Calculated properties

r2SCAN run on FrPdF3 in Pm-3m finished: magnitude of m_s(Pd) with SOC = 1.26 μB
r2SCAN run on orthorhombic ordered Ba0.5Ca0.5Si in Amm2 finished: Si–Si nearest-neighbor distance = 2.46 Å, Ca–Si nearest-neighbor distance = 3.14 Å, Ba–Si nearest-neighbor distance = 3.31 Å
r²SCAN+rVV10 run on Fe4S5 in P4/n finished: magnetic moment per atom = 0.0 Bohr magnetons per atom
r2SCAN run on orthorhombic TmAsSe in Pnma finished: lightness (L*) = 73, a* (CIELAB colour) = -3, b* coordinate in CIELAB colour space = 14, chroma C* = 15